{"compound": "tetragonal Fe2B (001)/cubic BeSe (100) interface", "method": "r2SCAN+rVV10", "remark": "this method failed a lab check: work of separation", "interfacial work of separation [J m⁻²]": 1.87}